Calculated properties

Compound, System, Theory, Remark, Equilibrium charge state for EF = E_VBM of 4H-SiC [e], Stable charge q for a Fermi energy at the 4H-SiC conduction-band edge [e]
near-interface carbon interstitial in SiO2/4H-SiC(11-20), "in amorphous SiO2, 4.6 Å from interface 2, coordinated by 1 O and 1 Si in charge state +2 and by 1 O and 2 Si in charge state -2", TASK, one site in one model; shallow levels aren't counted; includes a wider rearrangement of the stack; its rebonding leaves an atom further out short of a bond, 2, 0.00